Simulation summary

free pair of neutral nitrogen and tantalum atoms, lowest state found, referenced to the free atoms; scalar-relativistic PBE0 (remark: not checked against measurements; lacks spin-orbit coupling, which matters here); interaction energy (0.8 Å apart): 132.1 eV; interaction energy (0.9 Å apart): 73.89 eV; interaction energy (1 Å apart): 40.15 eV; interaction energy (1.1 Å apart): 20.34 eV; interaction energy (1.2 Å apart): 8.480 eV; interaction energy (1.3 Å apart): 1.203 eV
free pair of neutral sodium and lead atoms, lowest state found, referenced to the free atoms; scalar-relativistic MP2 (remark: not checked against measurements; lacks spin-orbit coupling, which matters here); interaction energy (1.5 Å apart): 15.34 eV; interaction energy (1.6 Å apart): 10.48 eV; interaction energy (1.8 Å apart): 4.755 eV; interaction energy (2 Å apart): 1.810 eV; interaction energy (2.2 Å apart): 0.245 eV; interaction energy (2.4 Å apart): -0.572 eV
free pair of neutral potassium and platinum atoms, lowest state found, referenced to the free atoms; scalar-relativistic CCSD(T) (remark: not checked against measurements); interaction energy (0.4 Å apart): 3947.0 eV; interaction energy (0.45 Å apart): 2784.2 eV; interaction energy (0.5 Å apart): 2012.9 eV; interaction energy (0.6 Å apart): 1125.0 eV; interaction energy (0.7 Å apart): 658.4 eV; interaction energy (0.8 Å apart): 389.0 eV
an isolated pair of neutral P and Mo atoms, lowest electronic state found, relative to the separate atoms; scalar-relativistic MP2 (remark: not checked against measurements); interaction energy (1.2 Å apart): 42.15 eV; interaction energy (1.3 Å apart): 26.52 eV; interaction energy (1.4 Å apart): 15.51 eV; interaction energy (1.5 Å apart): 8.194 eV; interaction energy (1.6 Å apart): 3.371 eV; interaction energy (1.8 Å apart): -1.301 eV
free pair of neutral scandium and krypton atoms, lowest state found, referenced to the free atoms; scalar-relativistic MP2 (remark: not checked against measurements); interaction energy (2.6 Å apart): 0.609 eV; interaction energy (2.8 Å apart): 0.379 eV; interaction energy (3 Å apart): 0.243 eV; interaction energy (3.25 Å apart): 0.135 eV; interaction energy (3.5 Å apart): 0.066 eV
free pair of neutral rhodium and cesium atoms, lowest state found, referenced to the free atoms; scalar-relativistic CCSD(T) (remark: not checked against measurements; less sure, as one determinant describes the pair poorly); interaction energy (0.9 Å apart): 436.4 eV
an isolated pair of neutral Na and Al atoms, lowest electronic state found, relative to the separate atoms; scalar-relativistic LDA (remark: not checked against measurements); interaction energy (1.4 Å apart): 8.496 eV; interaction energy (1.5 Å apart): 6.327 eV; interaction energy (1.6 Å apart): 4.728 eV; interaction energy (1.8 Å apart): 2.574 eV; interaction energy (2 Å apart): 1.119 eV; interaction energy (2.2 Å apart): 0.163 eV
free pair of neutral cobalt and hafnium atoms, lowest state found, referenced to the free atoms; scalar-relativistic CCSD(T) (remark: not checked against measurements; lacks spin-orbit coupling, which matters here; less sure, as one determinant describes the pair poorly); interaction energy (1 Å apart): 121.5 eV; interaction energy (1.1 Å apart): 70.40 eV; interaction energy (1.2 Å apart): 40.00 eV; interaction energy (1.8 Å apart): -1.704 eV; interaction energy (2 Å apart): -2.551 eV
free pair of neutral bromine and mercury atoms, lowest state found, referenced to the free atoms; scalar-relativistic ωB97M-V (remark: not checked against measurements); interaction energy (2.4 Å apart): -0.829 eV
free pair of neutral copper and barium atoms, lowest state found, referenced to the free atoms; scalar-relativistic r²SCAN (remark: not checked against measurements); interaction energy (0.3 Å apart): 9643.1 eV; interaction energy (0.35 Å apart): 6488.4 eV; interaction energy (0.4 Å apart): 4547.4 eV; interaction energy (0.45 Å apart): 3194.3 eV; interaction energy (0.5 Å apart): 2283.9 eV; interaction energy (0.6 Å apart): 1258.6 eV
free pair of neutral technetium and tin atoms, lowest state found, referenced to the free atoms; scalar-relativistic CCSD(T) (remark: not checked against measurements; less sure, as one determinant describes the pair poorly); interaction energy (1.4 Å apart): 46.04 eV; interaction energy (2 Å apart): 1.141 eV
free pair of neutral phosphorus and rhodium atoms, lowest state found, referenced to the free atoms; scalar-relativistic MP2 (remark: not checked against measurements; far from CCSD(T), as second order isn't enough); interaction energy (1.5 Å apart): 2.723 eV; interaction energy (1.6 Å apart): -0.996 eV; interaction energy (1.8 Å apart): -4.425 eV; interaction energy (2 Å apart): -5.136 eV